DFT results

Calculations on a two-dimensional crystal of TaOBrI with HSE06 yield an E_vac − E_CBM of 3.89 eV.